Simulation summary

Calculations on an O vacancy holding one H (charge 0; as H on metal; the missing O was bonded to 2 In, 1 Ga and 1 Zn; nearest metals In at 1.9 Å, In at 2.1 Å, Zn at 2.2 Å, Ga at 3.3 Å and Ga at 3.4 Å) in amorphous-phase InGaZnO4 with r²SCAN (remark: not checked against measurements; a learned potential made the glass; it may ionize in a larger cell; this form is never the stable one in HSE06) yield a standard deviation of the complete electron paramagnetic resonance line shape from hyperfine coupling to indium, gallium and hydrogen nuclei of 369.3 mT, a root-mean-square width of the entire electron spin resonance spectrum arising from indium, gallium and hydrogen hyperfine interactions (neglecting the nucleus that broadens it most) of 45.4 mT and a PR_spin (fraction of cell, ≈170 atoms) of 0.047.